Calculated properties

aqueous Ge-Si scission with OH⁻ as the etching species (Ge(SiH3)(OH)F-SiH3 cluster for SiGe) (explicit solvation by 3 further H2O, 1 mol dm⁻³ etchant, by an associative mechanism) was studied in PBE0-D3(BJ)/SMD//B3LYP-D4 (remark: this method missed its lab check; ωB97M-V's barriers for Ge and SiGe are far above those from measured etch rates), where its Δ‡G at 25 °C (greatest increase from the reactants or any preceding local minimum) equals 80.5 kJ mol⁻¹ and its base-10 logarithm of the per-bond Eyring rate in s⁻¹ at 25 °C and an etchant concentration of 1 mol L⁻¹ equals -1.3.

The reaction Y-O + HBr → Y-Br + H-O of one molecule with one Y-O bond in Y2O3 in the amorphous state (for one 2.45 Å Y–O linkage taken as typical, its attacked Y having 7 bonds to O and its outgoing O bridging 4 Y at 88°, 91° and 141° to the linkage) was studied in PBE0-D3(BJ) on r2SCAN+rVV10 geometries (remark: a learned potential made the glass; the molecule falls apart with no barrier; the attacked bond doesn't fully break), where its calculated Γ-point electronic gap of the cell in the reaction's final state equals 5.82 eV.